Simulation summary

crystal  system  functional  remark  energy of mixing from Sb2S3 and Sb2Se3 as such sheets [meV/atom]
Sb<sub>4</sub>SeS<sub>5</sub>  isolated sheet  DFT (LDA)  doubtful: the cell and its end members may not have kept one structure  1.562